Computed values

C4 Co1 Sc3 (space group Immm)
functional: r2SCAN meta-GGA
remark: the magnetic order is undecided
maximum on-site magnetic moment: 0.60 μB
magnetisation μ0M: 0.00 T
unsigned degree of spin polarisation at EF: 0.00 %
energy gain of the FM state over the most stable alternative spin configuration: -7 meV per magnetic atom

Ge3 V2 Zr3 (space group P63/mcm)
functional: r2SCAN meta-GGA
maximum on-site magnetic moment: 1.51 μB
magnetisation μ0M: 0.00 T
unsigned degree of spin polarisation at EF: 0.00 %
energy gain of the FM state over the most stable alternative spin configuration: -120 meV per magnetic atom